First-principles data

Q: What does r2SCAN+rVV10 give for a shorted capacitor of tetragonal (P4mm) PbZr0.5Ti0.5O3 (001) between TiN(001) electrodes (17 cation planes thick, ending in (Zr,Ti)O2, ordered alloy, rock-salt TiN strained to fit the film, abrupt single-domain model, at the interface that the polarization points away from) (remark: not checked against measurements; the electrode is strained by up to 5.5%)?
A: The areal density of contacts from the film's O to the electrode's Ti is 12.6 per nm², the shortest length of contacts from the film's O to the electrode's Ti is 2.02 Å, the mean length of contacts from the film's O to the electrode's Ti is 2.02 Å, the areal density of contacts from the film's Zr to the electrode's N is 3.1 per nm², the shortest length of contacts from the film's Zr to the electrode's N is 2.33 Å and the mean length of contacts from the film's Zr to the electrode's N is 2.33 Å.

Q: What does r2SCAN+rVV10 give for a short-circuited TiN(111)/Hf0.5Zr0.5O2(001)/TiN(111) capacitor with a polar Pca2_1 film and Ti-terminated electrodes (8 cation planes thick, ordered alloy, at +1% biaxial strain, rock-salt TiN strained to fit the film, abrupt single-domain model, polarization counted from cubic fluorite, at the interface that the polarization points toward) (remark: not checked against measurements; the film reconstructed here)?
A: The areal density of contacts from the film's O to the electrode's Ti is 19.8 per nm², the shortest length of contacts from the film's O to the electrode's Ti is 1.98 Å, the mean length of contacts from the film's O to the electrode's Ti is 2.15 Å, the areal density of contacts from the film's Zr to the electrode's Ti is 13.6 per nm², the shortest length of contacts from the film's Zr to the electrode's Ti is 2.86 Å and the mean length of contacts from the film's Zr to the electrode's Ti is 3.33 Å.

Q: What does r2SCAN+rVV10 give for a shorted capacitor of wurtzite Zn0.67Mg0.33O (0001) between Ti(0001) electrodes (8 cation planes thick, ordered alloy with zigzag chains of the rarer cation, hcp Ti strained to fit the film, single domain, at the interface that the polarization points away from) (remark: not checked against measurements; an electrode reconstructed; an interface reacted)?
A: The areal density of contacts from the film's O to the electrode's Ti is 51.4 per nm², the shortest length of contacts from the film's O to the electrode's Ti is 1.96 Å, the mean length of contacts from the film's O to the electrode's Ti is 2.06 Å, the areal density of contacts from the film's Zn to the electrode's Ti is 22.0 per nm², the shortest length of contacts from the film's Zn to the electrode's Ti is 2.56 Å and the mean length of contacts from the film's Zn to the electrode's Ti is 2.87 Å.